First-principles data

Cs3Sc8Zr4O8N8 (#166) by r2SCAN+rVV10 → formation energy -2.66 eV per atom
Zn4P6ON12 (I-43m) by DFT-r2SCAN → shear modulus 91 GPa, Young's modulus 232 GPa
Ga2Nb11O18 (#2) by DFT-HSE06 → calculated band gap 0.56 eV
Si2BP (I-42d) by r2SCAN+rVV10 → formation energy -0.21 eV per atom
KSc2Hf4B10O2 (P-6m2) by DFT-r2SCAN → volume 10.7 Å³ per atom
AlTi4N4 (#194) by DFT-r2SCAN → shear modulus 182 GPa, Young's modulus 438 GPa
Li4UO5 (#87), face: (0 0 1) by DFT-r2SCAN → share of the equilibrium shape on {001} 24 %
(11-2) KBa3SbTe2 surface (#9) by r2SCAN+rVV10 → surface energy 0.57 J/m²
CsAgS (P4/nmm) by DFT-HSE06 → calculated band gap 1.96 eV
BiMg7AlTe7 (R3m) by r2SCAN+rVV10 → shear modulus 14 GPa, Young's modulus 37 GPa
AcN2 (#15) by DFT-r2SCAN → shear modulus 43 GPa, Young's modulus 113 GPa
Bi2GeO5 (#36) by DFT-HSE06 → formation energy -1.38 eV per atom